Calculated properties

Ta3Co3GeSi2 [P-6]
functional: DFT (LDA)
formation energy from the elements: -0.6 eV/atom